DFT results

| formula | space group | system | theory | Mn displacement from the ideal lattice site [angstrom] |
|---|---|---|---|---|
| alpha-Ga2O3 | R-3c, #167 | Mn_Ga defect, net charge: +1, number of unpaired electrons: 3 | r²SCAN | 0.12 |